Calculated properties

Task: estimate the HSE result for W at the Ga position in GaAs (charge 0, spin 1/2, about D2d symmetry) (remark: the ground state is unsure).
Answer: net spin on all the As atoms 0.04 electrons, net spin on all the Ga atoms 0.13 electrons and net spin on all the W atoms 0.83 electrons